Computed values

r2SCAN+U gives orthoferrite SmFeO3 (#62) (temperature: 600 K) a frequency below which heat is carried (50%) of 66 cm-1 and a frequency below which heat is carried (90%) of 254 cm-1.